Calculated properties

At the DFT-r2SCAN level, Ti₂VN₃ (I4/mmm) shows a formation enthalpy of -1.7 eV/atom.
According to DFT-PBE, CrNbS₄ (Cm) (remark: doubtful: it includes the strain energy of another functional's geometry) has a formation enthalpy of -0.8 eV/atom.